Calculated properties

## bare NiAl (110) substrate, surface Al atom (bonded to 6 Ni and 3 Al, and to C of the adsorbate; 0.1 Å below the adsorbate-free surface's top heavy atom) beside reacted hexafluorobutadiene (split into 2 × F (on Al) and C4F4 (on Al and Ni)), coverage 1.08 per nm²
r²SCAN on r²SCAN+rVV10 geometries results
remark: other products may be lower
Bader charge of Al (ground state): 1.77 e
Bader charge of Al (with the core hole, counting its charge): 0.30 e

## monoclinic ZrO2, defect pair of Al on the Zr site and an O vacancy, charge -1, on the O site with 4 Zr at 2.15 to 2.27 Å, atom: Al with 5 O at 1.85 to 2.01 Å, part of the defect
DFT-r2SCAN results
remark: the vacancy's electrons may be shared out unevenly
Bader charge of Al (ground state): 2.49 e

## α-Al2O3 in R-3c, C on O's site, charge -2
DFT-r2SCAN results
Bader charge of Al (one atom 0.4 Å from the defect's centre): 2.44 e
Bader charge of O (mean over 2 atoms 1.7 Å from the defect's centre): -1.69 e
Bader charge of O (one atom 2.2 Å from the defect's centre): -1.68 e
Bader charge of Al (one atom 2.3 Å from the defect's centre): 2.48 e
Bader charge of Al (one atom 2.5 Å from the defect's centre): 2.45 e
Bader charge of O (mean over 2 atoms 2.6 Å from the defect's centre): -1.70 e

## bare AlN (10-10) substrate, surface Al atom (bonded to 3 N, and to C of the adsorbate; 0.1 Å below the adsorbate-free surface's top heavy atom) beside intact adsorbed MgCp2, coverage 1.08 per nm²
r²SCAN on r²SCAN+rVV10 geometries results
remark: partly dissociated, with a bond stretched by over 18%
Bader charge of Al (ground state): 2.37 e
Bader charge of Al (with the core hole, counting its charge): 2.52 e

## one Al interstitial in FSG (SiOF) with 7% F, charge +1, mean over cells
DFT-r2SCAN results
remark: the glass is a bond-switching model
Bader charge of Al (at the transition state of migration): 2.17 e
net spin moment (at the transition state of migration): 0 μB
distance from Al to its nearest atom (at the transition state of migration): 1.76 Å
strain energy of the glass (at the transition state of migration): 7.74 eV

## one Al atom on free-standing pristine monolayer 1H-WSe2, at 6% biaxial tension, where it lands
r²SCAN+rVV10 results
Bader charge of Al: 0.87 e
shortest Al-Se distance: 2.72 Å
shortest Al-W distance: 3.32 Å

## Re in P63/mmc, no. 194, Al diffusion via vacancies, on Re's site, paired with a vacancy of Re
DFT-r2SCAN results
Bader charge of Al (at the transition state): 2.01 e
magnetic moment of Al (at the transition state): 0.0 μB
relaxation volume (at the transition state): -3.6 Å³
shortest Al-Re distance (at the transition state): 2.58 Å

## single Al atom on S-deficient freestanding monolayer 1H-WS2, one S atom removed from the top surface, where it lands from below
r²SCAN+rVV10 results
Bader charge of Al: 0.99 e
Hirshfeld moment of Al: 0.00 μB
net spin moment: 1 μB
shortest Al-S distance: 2.55 Å
shortest Al-W distance: 3.32 Å

## bare RuAl (110) substrate, surface Al atom (bonded to 6 Ru and 3 Al, and to C and S of the adsorbate; 0.2 Å below the adsorbate-free surface's top heavy atom) beside reacted thiophene (rearranged), coverage 1.00 per nm²
r²SCAN on r²SCAN+rVV10 geometries results
remark: other products may be lower
Bader charge of Al (ground state): 2.10 e
Bader charge of Al (with the core hole, counting its charge): 0.94 e

## 0.5 ML O(3-fold hollow)/Mo(110)-(2×1), Al atom (in C4H10Al; bonded to 2 C, and to 2 O of the surface) of reacted AlEt3 (split into C4H10Al (on O) and C2H5 (on Mo)), coverage 0.89 per nm²
r²SCAN on r²SCAN+rVV10 geometries results
remark: other products may be lower
Bader charge of Al (ground state): 2.34 e
Bader charge of Al (with the core hole, counting its charge): 2.50 e
adsorbate's gain of Bader electrons with the core hole (which overstates the charge transfer): 0.46

## Ta2N in P-31m, no. 162, Al on the N site, the lowest of the inequivalent sites
DFT-r2SCAN results
Bader charge of Al: 0.60 e
magnetic moment of Al: 0.0 μB
relaxation volume: 15.9 Å³
shortest Al-Ta distance: 2.40 Å

## an extra Al atom in amorphous MgAl2O4, charge +3, mean over cells' lowest sites
DFT-r2SCAN results
remark: a learned potential made the glass
Bader charge of Al: 2.58 e
net spin moment: 0 μB

## bare Si(100), with buckled dimers (p(2×2)), Al atom (bonded to H and 2 C, and to 3 Si of the surface) of intact adsorbed AlHMe2, coverage 0.85 per nm²
r²SCAN on r²SCAN+rVV10 geometries results
remark: at best metastable, as a reacted form is lower
Bader charge of Al (ground state): 2.18 e

## (010)-oriented monoclinic HfO2 between two (001)-oriented TiN electrodes with O added at an areal density of 3.7 nm⁻², added Al atom (bonded to 1 O at 1.84 Å and 5 N at 2.03 to 2.28 Å; in the electrode's outer plane) at Al on Ti's site (in the electrode's outer plane) in a stack
DFT-r2SCAN results
remark: one small model of the interface
Bader charge of Al (ground state): 2.54 e

## added Al atom in a-TiO2, charge +3, mean over cells
DFT-r2SCAN results
remark: a learned potential made the glass
Bader charge of Al (at the transition state of migration): 2.58 e
net spin moment (at the transition state of migration): 0 μB
distance from Al to its nearest atom (at the transition state of migration): 1.73 Å
strain energy of the glass (at the transition state of migration): 5.41 eV

## Ta in Im-3m, no. 229, Al diffusion via vacancies, on Ta's site, paired with a vacancy of Ta
DFT-r2SCAN results
Bader charge of Al (at the transition state): 0.09 e
magnetic moment of Al (at the transition state): 0.0 μB
relaxation volume (at the transition state): -8.6 Å³
shortest Al-Ta distance (at the transition state): 2.78 Å